Computed values

transition-state theory on optB88-vdW//r²SCAN+rVV10 predicts that the reaction [C4H9O3P]H* + HfCl4 → [C4H9O3P]HfCl3* + HCl at a full inhibitor layer of butylphosphonic acid (bound by BuPO3H2 + OH* → PC4H10O3* + H2O; 3.4 per nm²) on a-SiO2 with an OH site density of 4.1 sites/nm² (1.45 nm² cell, gas at 10 Pa) (remark: not checked against measurements; a chelated product may be lower; an unconfirmed saddle; one patch of a glass that a learned potential made; the separated products may be too high; the slab has a lower form; with estimated vibrations) has a log10 of the net rate per site in s⁻¹, ignoring competing reactions (150 °C) of 2.7, a log10 of the net rate per site in s⁻¹, ignoring competing reactions (250 °C) of 4.1 and a log10 of the net rate per site in s⁻¹, ignoring competing reactions (350 °C) of 4.1. transition-state theory on optB88-vdW//r²SCAN+rVV10 predicts that the reaction N-H* + Hf(MeCp)2Me(OMe) → N-Hf(MeCp)2Me* + MeOH (Hf(MeCp)2Me(OMe) = methoxo(methyl)bis(methylcyclopentadienyl)hafnium) at a full inhibitor layer of acetic acid (bound by AcOH + NH2* → C2H3O2* + NH3; 4.3 per nm²), less one molecule per cell, on amorphous Si3N4 with 4.3×10¹⁴ cm⁻² NH2 and 4.3×10¹⁴ cm⁻² NH (1.16 nm² cell, gas at 10 Pa) (remark: not checked against measurements; a spectator ligand has slipped on or left its metal; its edge-sharing tetrahedra may be unusually reactive; one patch of a glass that a learned potential made; the slab has a lower form; with estimated vibrations) has a log10 of the net rate per site in s⁻¹, ignoring competing reactions (150 °C) of -19.1, a log10 of the net rate per site in s⁻¹, ignoring competing reactions (250 °C) of -16.2 and a log10 of the net rate per site in s⁻¹, ignoring competing reactions (350 °C) of -14.4.